First-principles data

RbZnP (P63/mmc) by hybrid DFT (HSE06) → CBM effective mass 0.19 mₑ
tetragonal potassium zinc hydride (K3ZnH5) (I4/mcm, No. 140) by r²SCAN+D3(BJ) → CBM effective mass 0.62 mₑ
cubic barium gold phosphide (Ba2AuP) (Fm-3m, No. 225) by MS1 → CBM effective mass 0.17 mₑ
Rb2In2Se3S (Pm) by hybrid DFT (HSE06) → CBM effective mass 0.17 mₑ
tetragonal silver lanthanum molybdate (I-4, No. 82) by DFT-PBEsol (remark: doubtful) → CBM effective mass 1.54 mₑ
SrPbZn2O2S2 (P3m1) by r²SCAN+rVV10 → CBM effective mass 0.30 mₑ
Cu2CdSiSSe3 (Cm) by DFT (r2SCAN) → CBM effective mass 0.14 mₑ
rhombohedral magnesium lead sulfide (MgPb3S4) (R-3m, No. 166) by r²SCAN+rVV10+SOC (remark: doubtful: the gap is so narrow that the bands may be inverted) → CBM effective mass 0.31 mₑ
monoclinic chromium aluminum selenide (CrAlSe3) (P21/m, No. 11) by r²SCAN+rVV10 (remark: doubtful) → CBM effective mass 1.51 mₑ
Ga2SnI6 (R3), sheet, 2 layers by DFT (LDA) → CBM effective mass 0.44 mₑ
Sn2ZnO3 (Pmn21), sheet, 2 layers by HLE16 → CBM effective mass 1.02 mₑ
triclinic AlGa3Ge4O14 (P1, No. 1) by TPSS → CBM effective mass 0.32 mₑ
Ti4Ni3PtGe4 (P-43m) by HISS → CBM effective mass 0.55 mₑ
monoclinic Na2LaSbS4 (P2/m, No. 10) by DFT (LDA) (remark: doubtful) → CBM effective mass 0.29 mₑ
Mg2MnBr6 (P-31m) by LAK (remark: doubtful) → CBM effective mass 2.28 mₑ
Fr2KCl3 (P-3m1) by SG4 → CBM effective mass 0.41 mₑ
cubic lithium strontium niobium oxide (LiSr4Nb3O12) (Im-3m, No. 229) by mBEEF → CBM effective mass 0.86 mₑ
cubic cesium potassium iridium fluoride (Cs2KIrF6) (Fm-3m, No. 225) by DFT-PBEsol → CBM effective mass 1.66 mₑ
monoclinic sodium lithium neptunium oxide (Na2Li2NpO5) (Cm, No. 8) by DFT (r2SCAN) (remark: doubtful) → CBM effective mass 3.99 mₑ
orthorhombic strontium chromium manganese fluoride (SrCrMn2F8) (Cmmm, No. 65) by DFT-PBEsol (remark: not the ground state) → CBM effective mass 0.66 mₑ
hexagonal tin dioxide (P63/mmc, No. 194) by MS2 → CBM effective mass 0.25 mₑ [measured: SnO2 (P42/mnm): electron mass = 0.3 m_e (density-of-states)]
rhombohedral KScSeTe (R3m, No. 160) by HSE03 → CBM effective mass 0.61 mₑ
rhombohedral Sb2S2Te (R-3m, No. 166) by r²SCAN+D3(BJ) → CBM effective mass 0.15 mₑ
monoclinic MgAl2GeO6 (C2/c, No. 15) by TASK → CBM effective mass 0.58 mₑ
rhombohedral YZnAsO (R-3m, No. 166) by DFT-PBEsol → CBM effective mass 0.34 mₑ
Cs2RbI3 (Immm) by HSE12s → CBM effective mass 0.36 mₑ
monoclinic Sn2GeCl8 (P21/c, No. 14) by rVV10 → CBM effective mass 2.64 mₑ
cubic cesium rubidium lead bromide (Cs3RbPb4Br12) (Im-3m, No. 229) by hybrid DFT (HSE06) → CBM effective mass 0.22 mₑ
rhombohedral cadmium chloride (R-3m, No. 166), nanosheet, 3 monolayers by PBEsol+D3(BJ) → CBM effective mass 0.72 mₑ
triclinic Rb2TeSeS4 (P1, No. 1) by MGGAC → CBM effective mass 0.99 mₑ
orthorhombic In6P4SbAs (C222, No. 21) by hybrid DFT (HSE06) → CBM effective mass 0.06 mₑ
monoclinic strontium tungsten oxide (Sr2WO5) (C2, No. 5) by DFT (r2SCAN) → CBM effective mass 2.95 mₑ